- ferroelectric orthorhombic HfO2, La dopant on a Hf site paired with a N dopant on an O site, charge +2, at a 3-fold site of O, C1 symmetry, local vibrational mode: the only one, mainly a stretch of O-N: r²SCAN KE(defect N)/KE(mode) 0.59, fractional contribution to the kinetic energy of the mode from one oxygen atom located 1.45 Å from the defect nitrogen 0.32, fractional contribution to the kinetic energy of the mode from one oxygen atom located 1.48 Å from the defect nitrogen 0.08
- wurtzite AlN in P6_3mc, #186, Zr dopant on an Al site paired with a native N interstitial, charge +1, C1 but nearly Cs symmetry, local vibrational mode: the only one, mainly a stretch of N-N: r²SCAN (remark: the structure changed as it relaxed) fraction of the mode's kinetic energy on one N atom 1.35 Å from the defect N atom 0.52, KE(defect N)/KE(mode) 0.47, angle between the c axis and the displacement of the defect N atom 83 deg
- zinc-blende GaAs in F-43m, #216, Ga antisite on the As site paired with interstitial Li, charge 0, Cs but nearly C3v symmetry, local vibrational mode: the highest of 4, mainly a stretch of Ga-Li: r²SCAN KE(defect Li)/KE(mode) 0.86, mode KE fraction on one Ga (2.49 Å from defect Li) 0.09, angle of the mode eigenvector to a ⟨111⟩ axis at the defect's lithium atom 6 deg
- bixbyite In2O3 in Ia-3, C on O's site next to Ti on In's site, charge +2, C1 symmetry, local vibrational mode: the highest of 2, mainly a stretch of O-C: r²SCAN KE(defect C)/KE(mode) 0.58, fractional contribution to the kinetic energy of the mode from one oxygen atom located 1.39 Å from the defect carbon 0.40, angle of the mode eigenvector to a ⟨110⟩ axis at the defect's carbon atom 8 deg
- HfZrO4 in Pc, N on O's site next to Y on Zr's site, polar orthorhombic phase, Hf and Zr in alternate (001) planes, charge +1, at a 3-fold site of O, C1 symmetry, local vibrational mode: the only one, mainly a stretch of O-N: r²SCAN KE(defect N)/KE(mode) 0.56, fractional contribution to the kinetic energy of the mode from one oxygen atom located 1.38 Å from the defect nitrogen 0.43
- 4H-SiC in P6_3mc, #186, Al dopant on a Si site paired with a native C interstitial, 4H polytype, charge +3, Cs symmetry, local vibrational mode: the highest of 7 found about its light atoms, an asymmetric C-C-C stretch: r²SCAN (remark: further local modes may be missing) KE(defect C)/KE(mode) 0.65, modal kinetic energy fraction (one C at 1.32 Å from the defect C) 0.24, modal kinetic energy fraction (one C at 1.35 Å from the defect C) 0.10, angle between the c axis and the displacement of the defect C atom 36 deg
- wurtzite GaN, Zn dopant on a Ga site paired with interstitial Be, charge +1, Cs symmetry, local vibrational mode: the 4th highest of 7, mostly of atoms other than the defect's Be, in a phonon gap: r²SCAN KE(N)/KE(mode) for N at 1.65 Å from defect Be (higher ratio of 2 such atoms) 0.28, mode kinetic energy fraction on N at 1.65 Å from the defect Be atom (lower value of 2 such neighbors) 0.28, fractional contribution to the kinetic energy of the mode from one nitrogen atom located 1.75 Å from the defect beryllium 0.22, KE(defect Be)/KE(mode) 0.09, squared amplitude of the normalised mass-weighted eigenvector on a Ga atom 2.27 Å from the defect Be, larger of 2 such values 0.02, squared amplitude of the normalised mass-weighted eigenvector on a Ga atom 2.27 Å from the defect Be, smaller of 2 such values 0.02
- α-CaF2, Y dopant on a Ca site paired with interstitial H, charge 0, C4v symmetry, local vibrational mode: the 3rd highest of 3, mostly of atoms other than the defect's H: r²SCAN (remark: may lie within the host's longitudinal optical band) mode kinetic energy fraction on F at 2.62 Å from the defect H atom (lower value of 2 such neighbors) 0.03
- A-La2O3, Si dopant on a La site paired with a Zr dopant on a La site, charge +2, C1 but nearly Cs symmetry, local vibrational mode: the 3rd highest of 4 found about its light atoms, mainly a stretch of O-Si: r²SCAN fractional contribution to the kinetic energy of the mode from one oxygen atom located 1.67 Å from the defect silicon 0.59, KE(defect Si)/KE(mode) 0.17, fractional contribution to the kinetic energy of the mode from one oxygen atom located 1.66 Å from the defect silicon 0.14, fractional contribution to the kinetic energy of the mode from one oxygen atom located 1.64 Å from the defect silicon 0.07
- monoclinic ZrO2 in P21/c, Ge on Zr's site next to Si on Zr's site, charge +1, C1 symmetry, local vibrational mode: the 2nd highest of 3, mainly a stretch of O-Si: r²SCAN KE(O)/KE(mode) for O at 1.64 Å from defect Si (higher ratio of 2 such atoms) 0.66, KE(defect Si)/KE(mode) 0.19, mode kinetic energy fraction on O at 1.64 Å from the defect Si atom (lower value of 2 such neighbors) 0.06, fractional contribution to the kinetic energy of the mode from one oxygen atom located 1.68 Å from the defect silicon 0.04
- 2H-MoS2 in P6_3/mmc, #194, Se dopant on a S site paired with interstitial H, 2H polytype, at the measured lattice, charge +1, C3v symmetry, local vibrational mode: the 2nd highest of 2, a bend or wag of H across its bond to S, 2-fold degenerate: r²SCAN KE(defect H)/KE(mode) 0.75, fractional contribution to the kinetic energy of the mode from one sulfur atom located 1.36 Å from the defect hydrogen 0.21
- zinc-blende AlAs in F-43m, C on As's site next to a vacancy of As, charge 0, Cs symmetry, local vibrational mode: the 4th highest of 11 found about its light atoms, mostly of atoms other than the defect's C: r²SCAN (remark: the defect has a further local mode, which wasn't calculated; may lie within the host's longitudinal optical band) fractional contribution to the kinetic energy of the mode from one aluminum atom located 1.96 Å from the defect carbon 0.23, proportion of the vibrational mode's kinetic energy carried by an Al neighbour 2.04 Å away from the C of the defect (greatest share of 3 such neighbours) 0.21, fraction of the mode's kinetic energy on an Al atom 2.04 Å from the defect's C (2nd largest fraction among 3 such atoms) 0.20, fraction of the mode's kinetic energy on an Al atom 2.04 Å from the defect's C (3rd largest fraction among 3 such atoms) 0.20